Task: estimate the r²SCAN result for SiGe (F-43m) with Mg on 6.25% of the Ge sites (1.5×10²¹ cm⁻³) (ordered alloy, periodic array of neutral dopants, at the undoped r2SCAN lattice, site symmetry -43m) (remark: not checked against measurements).
Answer: mean Mg nearest-neighbour bond length 2.542 Å, Mg displacement from the substitutional site 0.00 Å and mean bond distance between the atom to be replaced and its first neighbours in the perfect host crystal 2.402 Å

Task: estimate the r²SCAN result for 1.4×10²¹ cm⁻³ Mg-doped GaAlAs₂ (P-4m2 host, Al-site dopant fraction 12.5%) (ordered alloy, neutral dopants in a periodic supercell, undoped r2SCAN lattice parameters, -42m site symmetry) (remark: not checked against measurements).
Answer: mean Mg nearest-neighbour bond length 2.544 Å, Mg displacement from the substitutional site 0.00 Å and mean bond distance between the atom to be replaced and its first neighbours in the perfect host crystal 2.454 Å